DFT results

r²SCAN gives an extra Tl atom in porous organosilicate glass (SiCOH) with two methyl groups to three Si (q = +2, ensemble mean over amorphous models, lowest-energy site in each) (remark: the glass is a bond-switching model) a Bader charge of Tl of 0.84 e and a net spin moment of 1 μB.